Computed values

Compound; System; Theory; Remark; σ_peak of the O K-edge absorption (single peak) [Mb]
amorphous 1:4:1 indium-gallium-zinc oxide; "O atom (of a hydroxyl; neighbours Ga at 1.85 Å (which has 4 O), In at 2.22 Å (6 O); H at 0.969 Å; 0.97 Å from the defect) at interstitial H (charge +1; as a hydroxyl; nearest metals Ga at 2.5 Å, In at 2.7 Å, Ga at 2.8 Å, In at 3.1 Å and Ga at 3.2 Å), 1 eV broadening, energies calibrated against the measured ZnO peak"; r2SCAN with half a core hole; "not checked against measurements; a learned potential made the glass"; 1.22